ωB97X-D3(BJ) gives the gas-phase transition state of Ti(CH3)Cl3 + SiH3N(CH3)2 -> Ti(N(CH3)2)Cl3 + SiH3CH3 (ligand exchange) (S = 0 pathway) a Si-C distance (forming bond) of 2.06 Å and a Si-C Mayer bond order (forming bond) of 0.70.